First-principles data

PBEsol on HSE06 geometries gives a defect pair of a substitutional silicon impurity at the hafnium site and a substitutional niobium impurity at the hafnium site in monoclinic hafnium oxide (charge -1, spin 1, about C1 symmetry, nucleus: Hf with 7 O at 2.05 to 2.27 Å, 3.46 Å from the atom with the most spin) (remark: hardly checked against measurements for such a metal; the isotropic part lacks core polarization) an isotropic ¹⁷⁷Hf hyperfine coupling a of 5.81 MHz and an axial ¹⁷⁷Hf hyperfine coupling b (A∥ = a + 2b) of -0.14 MHz.